{"compound": "VMnAl2", "space_group": "No. 216", "method": "r²SCAN", "interband contribution to ε2 at 0.5 eV": 0.88, "interband contribution to ε2 at 0.75 eV": 3.4, "interband contribution to ε2 at 1 eV": 29, "interband contribution to ε2 at 1.25 eV": 26, "interband contribution to ε2 at 1.5 eV": 44, "interband contribution to ε2 at 2 eV": 20}